First-principles data

r²SCAN run on InN (space group P63mc), wurtzite structure, in shear on (10-10) along [-12-10], other stresses relaxed finished: shortest interatomic distance d(In–N) at the highest stress for pairs that were neighbours before straining = 2.16 Å, longest In-N distance at maximum stress among pairs that are neighbours in the undeformed lattice = 2.19 Å
LAK on r2SCAN geometries run on amorphous indium zinc oxide with an atomic In:Zn ratio of 1:3, O atom (bonded to 4 Zn at 1.95 to 2.09 Å), non-defective cell, melt-quench realization 7 (remark: such values missed their lab check; a learned potential made the glass) finished: electric quadrupole coupling constant C_Q of the O-17 nucleus = 1.80 MHz